First-principles data

At the r²SCAN level, Co₄Al₅Si (C2/m) shows a (ρλ)_max (worst transport axis) of 16.7 ×10⁻¹⁶ Ω m².
According to r²SCAN, RuRh₇Pt₄ (P-3m1) has a (ρλ)_max (worst transport axis) of 8.81 ×10⁻¹⁶ Ω m² and a spin polarization of the current of -4 %.
At the r²SCAN level, LaScMg₂ (P4/mmm) shows a (ρλ)_max (worst transport axis) of 17.6 ×10⁻¹⁶ Ω m² and a spin polarization of the current of 9 %.
According to r²SCAN, Nb4Cr2C3P3 (C2/c) has a (ρλ)_max (worst transport axis) of 27.0 ×10⁻¹⁶ Ω m² and a spin polarization of the current of -48 %.
At the r²SCAN level, Ti3VSe6 (R-3) shows a (ρλ)_max (worst transport axis) of 158 ×10⁻¹⁶ Ω m² and a spin polarization of the current of -90 %.
According to r²SCAN, Ru6Al5As (Immm) has a (ρλ)_max (worst transport axis) of 11.3 ×10⁻¹⁶ Ω m².
At the r²SCAN level, CaLa₂Ga₃ (P4/mmm) shows a (ρλ)_max (worst transport axis) of 18.6 ×10⁻¹⁶ Ω m².
According to r²SCAN, Sc₄ZrPt₅ (P4/mmm) has a (ρλ)_max (worst transport axis) of 11.0 ×10⁻¹⁶ Ω m².
At the r²SCAN level, Ba₂Mg₂Zn (C2/c) shows a (ρλ)_max (worst transport axis) of 48.3 ×10⁻¹⁶ Ω m² and a spin polarization of the current of 8 %.
At the r²SCAN level, ScCo₂Ga₃ (P6/mmm) shows a (ρλ)_max (worst transport axis) of 23.4 ×10⁻¹⁶ Ω m² and a spin polarization of the current of 4 %.
According to r²SCAN, Sc₂SbS (R3m) has a (ρλ)_max (worst transport axis) of 42.6 ×10⁻¹⁶ Ω m².
At the r²SCAN level, Zr₉Ni₁₁ (I4/m) shows a (ρλ)_max (worst transport axis) of 26.6 ×10⁻¹⁶ Ω m².
At the r²SCAN level, Ag₃Au₄Al (P4/mmm) shows a (ρλ)_max (worst transport axis) of 13.6 ×10⁻¹⁶ Ω m².
According to r²SCAN, Sc₂₀O₁₉ (I4/m) has a (ρλ)_max (worst transport axis) of 18.7 ×10⁻¹⁶ Ω m².
At the r²SCAN level, Ni₈Rh₆Zn (P-1) shows a (ρλ)_max (worst transport axis) of 13.7 ×10⁻¹⁶ Ω m² and a spin polarization of the current of 31 %.
At the r²SCAN level, Zr₄FeIr (I422) shows a (ρλ)_max (worst transport axis) of 24.5 ×10⁻¹⁶ Ω m².